Formula & Symmetry & Functional & Calculated band gap [eV] \\
\hline
CsNaLiAlO$_{3}$ & Ama2, No. 40 & PBE0 & 5.77 \\
KNa3Ga4O8 & P-4 & HSE06 hybrid DFT & 4.54 \\
Ti$_{15}$P$_{2}$S$_{31}$ & R3m, No. 160 & HSE06+D3 & 0.09 \\
Li$_{8}$Ag$_{32}$IF$_{39}$ & P4, No. 75 & HSE06 hybrid DFT & 1.64 \\